Simulation summary

Crystal & Space group & Functional & Result \\
\hline
La3RuI3 & P21/m, no. 11 & r²SCAN+rVV10 & interband contribution to ε_2 at 3 eV 7.8; interband contribution to ε_2 at 5 eV 5.8 \\
Y2AcS4 & Cmcm, no. 63 & r²SCAN & interband contribution to ε_2 at 0.5 eV 7.5; interband contribution to ε_2 at 0.75 eV 13; interband contribution to ε_2 at 1 eV 7.4; interband contribution to ε_2 at 1.25 eV 3.8; interband contribution to ε_2 at 1.5 eV 2.7; interband contribution to ε_2 at 2 eV 0.93 \\